According to r²SCAN, Al4FeIr3 (P4/mmm) has a net moment of 0.00 μB/atom.

According to r2SCAN+U+rVV10, BiTe3Tm (R3m) (remark: 4f moments left out) has a net moment of 0.00 μB/atom.

At the r2SCAN+rVV10 level, AgLaTe2 (P2/m) shows a net moment of 0.00 μB/atom.

At the r²SCAN level, In6Al7 (R-3m) shows a net moment of 0.00 μB/atom.

At the r2SCANh level, ordered Hg0.4375Cd0.0625Zn0.5S (P1) shows a net moment of 0.00 μB/atom.

At the r²SCAN level, CaO9V4 (P4/n) shows a net moment of 0.00 μB/atom.

According to r²SCAN, Cu7Si (Fm-3m) has a net moment of 0.00 μB/atom.

At the r²SCAN level, MgPtSi (Pnma) shows a net moment of 0.00 μB/atom.

At the r²SCAN level, Al3Ca3O14SbSi2 (P321) shows a net moment of 0.00 μB/atom.

At the r²SCAN level, NiSc2Si3 (P21/m) shows a net moment of 0.00 μB/atom.

According to r²SCAN, Al2LaZn2 (I4/mmm) has a net moment of 0.00 μB/atom.

At the r²SCAN level, Nb2O9Sr3Zn (P-3m1) shows a net moment of 0.00 μB/atom.

At the HSE06 level, BaLu2O4 (Pnma) shows a net moment of 0.00 μB/atom.

At the r²SCAN level, AuCd5 (P-62m) shows a net moment of 0.00 μB/atom.

According to r2SCAN+rVV10, Pt4SeS3 (P-4m2) has a net moment of 0.00 μB/atom.

At the r2SCAN+rVV10 level, Pb2CdTeO6 (C2/c) shows a net moment of 0.00 μB/atom.